Calculated properties

Q: What does hybrid DFT (HSE06) give for Li3PdGa3O8 in R-3m?
A: The theoretical min. direct gap is 4.16 eV and the theoretical band gap including spin-orbit coupling is 3.63 eV.